NaLi7O4 (Cm), -0.5% biaxial strain in the (010) plane; revTPSS (remark: doubtful); hole effective mass (harmonic mean over directions) 1.826 m_e
MgZnTe2O8 (P2); PET-OMat-S (machine-learned potential); bulk modulus 123 GPa
WMoSi2C4 (P3m1), P3m1 order with 40% unlike pairs; SevenNet-l3i5 (machine-learned potential); energy measured from that of the P3m1 ordering with an unlike-pair fraction of 20% 30.96 meV atom⁻¹
SnSi7C8 (R3m), +0.5% biaxial strain in the (0001) plane; DFT-PBE; cell parameter a 3.172 Å; unit cell dimension c 62.16 Å; mass density 3.784 g/cm3; mean NN distance 1.905 Å; min. Si–1NN distance 1.856 Å; longest center-to-vertex distance in the Si coordination polyhedron 1.935 Å
LiBeAs (P4/nmm), +2% uniaxial strain along [100]; DFT-PBE; CBM effective mass 0.32 m_e
MgPb4SSe4 (I4mm), +1.6% biaxial strain in the (110) plane; DFT-PBE; strain along the (110) plane normal -0.294 %
Mo2CoCu (Pmm2), at 8 GPa; DFT-PBEsol; cell parameter a 2.584 Å; unit-cell edge length b 4.231 Å; unit cell dimension c 4.583 Å; mass density 10.42 g/cm3; mean NN distance 2.565 Å; average of the 12 shortest interatomic distances from the Co site 2.601 Å
HfTaSiGe (Pmmm); PET-OMAD-S (machine-learned potential); minimum optical phonon frequency ω_min at the Γ point (imaginary modes negative) -48.81 cm^-1